First-principles data

crystal	symmetry	system	method	remark	result
Ti2Pt9In	P4/mmm, #123	V(Pt)^0 center (site 4 of 4), 24-atom cell	GGA-PBEsol	-	D(E) averaged from about 0.4 eV below to about 0.4 eV above EF 0.422 states/eV per atom
LaAg3Al2	P6/mmm, #191	Zn(Al) center, 1 in 12	HISS	-	D(E) averaged from about 0.4 eV below to about 0.4 eV above EF 0.439 states/eV per atom
alpha-Pt2Si	-	Sn(Pt) center, 1 in 16	WC	-	D(E) averaged from about 0.4 eV below to about 0.4 eV above EF 0.379 states/eV per atom
GaAl3N3Sb	-	free-standing 2D crystal	HSE	doubtful	D(E) averaged from about 0.4 eV below to about 0.4 eV above EF 0.093 states/eV per atom
Ag2In5	I4/mmm, #139	Cd(In) center (site 2 of 3), 1 in 25	r²SCAN	-	D(E) averaged from about 0.4 eV below to about 0.4 eV above EF 0.383 states/eV per atom
CaCo4Sn6	I-42m, #121	-	HSE	-	D(E) averaged from about 0.4 eV below to about 0.4 eV above EF 0.294 states/eV per atom
Nb2Au	P4/nmm, #129	-	r2SCAN+SOC	-	D(E) averaged from about 0.4 eV below to about 0.4 eV above EF 0.777 states/eV per atom
NbMnRuIr	F-43m, #216	-	GGA-PBEsol	-	D(E) averaged from about 0.4 eV below to about 0.4 eV above EF 0.498 states/eV per atom; spin polarization near the Fermi level 24.66 %; maximum local spin moment 3.698 μ_B
Ru2NiCu	P2/m, #10	Pd(Ni) center, 1 in 8	r²SCAN	-	D(E) averaged from about 0.4 eV below to about 0.4 eV above EF 1.210 states/eV per atom
YPd4Au3	Pmma, #51	Ag(Au) center (site 2 of 3), 1 in 12	HSE	-	D(E) averaged from about 0.4 eV below to about 0.4 eV above EF 0.245 states/eV per atom
Ba4GaO	Pmn2_1, #31	V(Ba)^0 center (13-fold site), 24-atom cell	r²SCAN	doubtful: a label or description may not fit the structure that was computed	D(E) averaged from about 0.4 eV below to about 0.4 eV above EF 0.912 states/eV per atom
Ni2Ge	P6_3/mmc, #194	Sn(Ge) center, 1 in 12	HSE	-	D(E) averaged from about 0.4 eV below to about 0.4 eV above EF 0.395 states/eV per atom
MoReS3Se	Cm, #8	Mo(Re)^0 center (next to 6 S), 24-atom cell	r2SCAN+D3(BJ)	doubtful: the average over energy may be far from the value at the Fermi level itself, and can even change the other way	D(E) averaged from about 0.4 eV below to about 0.4 eV above EF 0.414 states/eV per atom
La2Rh2Pd4B	P4/mmm, #123	-	HSE	-	D(E) averaged from about 0.4 eV below to about 0.4 eV above EF 0.146 states/eV per atom
ScHf4In5	P4/mmm, #123	-	r2SCAN+SOC	-	D(E) averaged from about 0.4 eV below to about 0.4 eV above EF 0.626 states/eV per atom
PtAl3	Cmcm, #63	V(Al)^0 center (12-fold site), 32-atom cell	LAK	-	D(E) averaged from about 0.4 eV below to about 0.4 eV above EF 0.281 states/eV per atom